Computed values

formula & space group & system & method & remark & result \\
\hline
cobalt silicide (CoSi2) & Fm-3m & self-supporting film (orientation (111), thickness 3.07 nm), [10-1] transport at 300 K, 30 atomic layers, two Si-terminated surfaces with an as-cut outer Si–Co interlayer distance of 0.77 Å & r2SCAN & not checked against measurements & ballistic conductance per width 30.0 G₀/nm; ballistic conductance per cross-sectional area 0.757 ×10¹⁵ S/m²; ratio to the bulk's ballistic conductance per area 0.947; ratio to the bulk's conductivity (at the same constant relaxation time) 0.784 \\
MoI3 adsorbed on Si-terminated tetragonal MoSi2(112) & - & - & RPBE//rev-vdW-DF2 & the same calculation in rev-vdW-DF2 missed its lab check & adsorption energy (negative if bound) -3.98 eV; formation energy (against Mo(s), HI(g) and H2(g)) -3.63 eV \\
clean (0001)-oriented α-Al2O3 surface & - & N atom (in C6H16NSi; bonded to 2 C and Si, and to Al of the surface) of reacted SiH3(NiPr2) (split into C6H16NSi (on Al and O) and H (on Al)), coverage 0.73 × 10¹⁴ cm⁻² & HSE06 ΔSCF on r2SCAN+rVV10 geometries & not checked against measurements; other products may be lower & core-level N 1s binding-energy shift (relative to N bonded to 2 C and Si in gaseous SiH3(NiPr2)) 1.00 eV \\
interstitial Al in Si-rich a-SiN:H (13 at.% H) & - & in charge state +1, EF = (E_VBM + E_CBM)/2, averaged over the most favourable site per cell & DD-PBE0 on r2SCAN geometries & not checked against measurements; the glass is a bond-switching model & solution energy (against a free Al atom) -3.06 eV \\
F on O's site in amorphous In-Ga-Zn oxide (In:Ga:Zn = 4:1:1) & - & - & HSE06 & a learned potential made the glass; not checked against measurements; the sites that gave a value needn't be typical & standard deviation over sites of the reaction energy of filling the O vacancy (from ½F2, charge 0 when empty and +1 when filled, Fermi level at the conduction band minimum) 0.14 eV; standard deviation over sites of the reaction energy of filling the O vacancy (from ½F2, charge +2 when empty and +1 when filled, Fermi level at the conduction band minimum) 0.30 eV \\
bare RuAl(110) & - & O atom (bonded to H and C, and to Ru of the surface) of intact adsorbed acetic acid, coverage 1.00 per nm² & r2SCAN on r2SCAN+rVV10 geometries & - & Bader charge of O (ground state) -1.18 e; Bader charge of O (with the core hole, counting its charge) -0.80 e; adsorbate's gain of Bader electrons with the core hole (which overstates the charge transfer) 0.60 \\
bare Cu(111) & - & surface Cu atom (bonded to 9 Cu, and to N of the adsorbate; 0.1 Å above the adsorbate-free surface's top heavy atom; one of 3 alike) beside adsorbed atomic N, coverage 1.14 per nm² & r2SCAN on r2SCAN+rVV10 geometries & - & Bader charge of Cu (ground state) 0.22 e; Bader charge of Cu (with the core hole, counting its charge) 0.67 e \\
amorphous In-Ga-Zn oxide (In:Ga:Zn = 3:1:1) & - & In atom (bonded to 6 O at 2.11 to 2.26 Å), defect-free, quenched sample 2 & HSE06 on r2SCAN geometries & such values missed their lab check, which had only other elements; a learned potential made the glass & quadrupole coupling C_Q of ¹¹⁵In 198 MHz \\
CH2CHCH* → C2H2* + CH2* reaction on nickel-terminated δ-Ni2Si(100) (axes b < a < c) & - & - & rev-vdW-DF2 & not checked against measurements & reaction energy (each species adsorbed separately) 0.59 eV \\
Gd_Al at the 180° (10-10) domain wall in wurtzite AlN & - & zigzag-type IDB*, defect charge state 0, defect coverage of one per 93 Å² of wall, planar wall displacement & r2SCAN on r2SCAN+rVV10 geometries & not checked against measurements & barrier for the wall to step through the defect (easier direction) 3.325 eV; barrier for the wall to step through the defect (harder direction) 3.423 eV; highest overall climb for the wall to pass the defect (easier direction) 3.427 eV; highest overall climb for the wall to pass the defect (harder direction) 3.464 eV; barrier for the same area of wall without the defect 3.110 eV \\
BCl3 adsorbed at the fluorinated (-111) face of monoclinic ZrO2, 18.0 F per square nanometre & - & coverage 0.75 × 10¹⁴ cm⁻², molecular state & r2SCAN+rVV10 & the surface is metastable, as it has a lower form; a bond of the surface opens & deformation energy of the surface 3.01 eV; deformation energy of the adsorbate 1.88 eV; interaction energy of the deformed adsorbate and surface -5.33 eV; nonlocal dispersion term of the adsorption energy -0.46 eV; zero-point energy change on adsorption 0.04 eV; highest harmonic wavenumber of the adsorbate 995 cm-1 \\
gaseous C6H5O (SMILES Oc1[c]cccc1) & - & - & ωB97M-V//ωB97X-D3(BJ) & not checked against measurements & adiabatic electron affinity 1.72 eV \\
clean (0001) facet of Ru & - & reaction [C2F3O2]* + Hf(NMe2)4 → NMe2* + [C2F3O2]Hf(NMe2)3* (Hf(NMe2)4 = tetrakis(dimethylamido)hafnium) at a full inhibitor layer of CF3COOH (bound by CF3COOH → C2O2F3* + ½ H2; 6.3 per nm²), 1.57 nm² surface unit cell, gas-phase pressure of 10 Pa & transition-state theory on optB88-vdW//r2SCAN+rVV10 & not checked against measurements; from a constrained structure, not a true saddle; its electronic state is in doubt; the adsorbed precursor is ionized, so this holds only at about one per cell; the final products' energy is unknown; with estimated vibrations & log10 of the net rate per site in s⁻¹, ignoring competing reactions (150 °C) -68.4; log10 of the net rate per site in s⁻¹, ignoring competing reactions (250 °C) -56.6; log10 of the net rate per site in s⁻¹, ignoring competing reactions (350 °C) -48.6 \\
gas-phase reaction CoBr2 + H2 → CoHBr + HBr & - & - & transition-state theory on ωB97M-V//PBE0-D3(BJ) & not checked against measurements; the saddle lies below the separated products; oxidative addition wasn't searched & log10 of the rate per molecule in s⁻¹ under 100 Pa of the co-reactant (200 °C) -9.4; log10 of the rate per molecule in s⁻¹ under 100 Pa of the co-reactant (300 °C) -6.7; log10 of the rate per molecule in s⁻¹ under 100 Pa of the co-reactant (400 °C) -4.8 \\
ClF3 adsorption on Ge(100)-2×1 with a single H on each atom of every dimer & - & coverage 0.78 per nm², reacted: split into FCl (on H) and 2 × F (on Ge), 2 Cl-F bonds opened & r2SCAN+rVV10 & not checked against measurements; other products may be lower & reactive adsorption energy from the gas (negative if exothermic) -5.25 eV \\
amorphous 2:1:1 indium-gallium-zinc oxide & - & O atom (bonded to 2 In and 1 Zn at 1.93 to 2.07 Å), quenched sample no. 7, free of defects & r2SCAN & such values missed their lab check; a learned potential made the glass & quadrupole coupling C_Q of ¹⁷O 4.45 MHz; field-gradient asymmetry η 0.70 \\